Calculated properties

Q: What does r2SCAN give for Ta11Ru4 [P42/mnm]?
A: The ρ_calc is 15.71 g cm⁻³, the energy relative to the most stable decomposition products is 29 meV/atom, the E_coh per atom is 7.76 eV/atom and the density of states at the Fermi level is 0.56 per eV per atom.

Q: What does r2SCAN give for CaHg(CO3)2 [R-3]?
A: The bulk elastic modulus is 88 GPa.